Relaxed structures from a DFT study of these cases:
- (tert-butyl)phosphine adsorbed on Si0.5Ge0.5(100)-(2×1), with one H on each dimer atom
- the reaction PH2(tBu) → PH(tBu)* + H* (PH2(tBu) = (tert-butyl)phosphine) on Si0.5Ge0.5(100)-(2×1), with one H on each dimer atom
- the reaction Si-H* + PH2(tBu) → Si-PH(tBu)* + H2 (PH2(tBu) = (tert-butyl)phosphine) on Si0.5Ge0.5(100)-(2×1), with one H on each dimer atom
- the reaction PH2(tBu) → PH2* + tBu* (opening one of the surface's Si-Ge bonds; PH2(tBu) = (tert-butyl)phosphine) on Si0.5Ge0.5(100)-(2×1), with one H on each dimer atom
- the reaction Ge-H* + PH2(tBu) → Ge-PH2* + isobutane (PH2(tBu) = (tert-butyl)phosphine) on Si0.5Ge0.5(100)-(2×1), with one H on each dimer atom

They can include metastable forms and reference structures, such as a clean host or a free molecule. Learned potentials proposed many of the starting structures, and made any amorphous part.

A slab (C4Ge28H35PSi28), relaxed in r2SCAN+rVV10 with the first 32 atoms held:
96
Lattice="11.0667 0 0 0 11.0667 0 0 0 30" pbc="T T F"
H 3.598 0.842 6.015
H 9.121 0.841 6.005
H 4.704 1.916 6.021
H 10.257 1.954 6.036
H 0.807 3.582 6.037
H 6.372 3.599 6.016
H 1.93 4.685 6.029
H 7.483 4.721 6.046
H 9.133 6.326 6.044
H 3.584 6.371 6
H 4.724 7.489 6.036
H 10.237 7.505 6.044
H 0.831 9.102 6.049
H 6.342 9.119 6.042
H 1.928 10.234 6.016
H 7.467 10.225 6.018
Ge 2.767 0 6.959
Ge 8.3 0 6.959
Si 0 2.767 6.959
Ge 5.533 2.767 6.959
Ge 2.767 5.533 6.959
Si 8.3 5.533 6.959
Si 0 8.3 6.959
Si 5.533 8.3 6.959
Si 1.383 1.383 8.343
Ge 6.917 1.383 8.343
Si 4.15 4.15 8.343
Ge 9.683 4.15 8.343
Si 1.383 6.917 8.343
Si 6.917 6.917 8.343
Ge 4.15 9.683 8.343
Ge 9.683 9.683 8.343
Si 2.726 2.807 9.675
Si 0.05 5.514 9.702
Ge 5.533 5.533 9.721
Ge 2.752 8.279 9.741
Si 8.258 8.305 9.688
Si 5.551 11.047 9.714
Ge 11.063 0.046 9.761
Ge 8.333 2.738 9.786
Ge 4.121 1.384 10.985
Ge 9.666 6.904 10.986
Si 1.366 4.128 11.134
Si 6.933 4.159 11.057
Si 1.393 9.701 11.057
Si 9.713 1.397 11.231
Ge 4.161 6.92 11.219
Ge 6.908 9.67 11.171
Si 8.28 5.542 12.347
Ge 5.539 2.771 12.37
Ge 11.05 8.328 12.369
Si 2.77 11.056 12.351
Si 0.035 2.765 12.577
Ge 2.726 5.494 12.613
Si 5.536 8.308 12.635
Ge 8.341 11.059 12.646
Si 1.459 1.285 13.812
Ge 9.633 4.242 13.845
Si 6.989 6.838 13.826
Si 4.08 9.774 13.835
Ge 6.831 1.438 13.949
Ge 4.223 4.077 13.943
Ge 1.285 6.986 13.93
Si 9.779 9.608 13.927
Si 4.986 0.456 15.112
Ge 3.253 2.179 15.14
Si 6.06 5.087 15.101
Si 10.523 6.049 15.136
Ge 8.792 7.769 15.113
Ge 2.268 8.875 15.126
Si 0.519 10.592 15.07
Ge 7.775 3.342 15.156
H 5.317 0.032 16.505
H 5.72 5.504 16.495
H 10.857 5.646 16.533
H 8.344 8.111 16.538
H 0.208 11.031 16.46
H 2.822 2.519 16.577
H 8.187 3.042 16.606
H 2.67 8.539 16.571
H 8.326 10.595 16.831
H 9.25 0.863 17.537
C 8.399 0.197 17.694
H 7.494 0.812 17.717
H 7.221 8.858 18.364
P 10.052 9.392 18.874
C 8.528 10.487 19.005
H 11.025 10.409 19.078
C 7.314 9.571 19.185
H 6.401 10.174 19.21
H 9.472 1.067 20.069
H 7.373 9.01 20.12
C 8.615 0.399 20.174
H 7.71 1.015 20.213
H 10.083 8.98 20.235
H 8.708 10.942 21.127
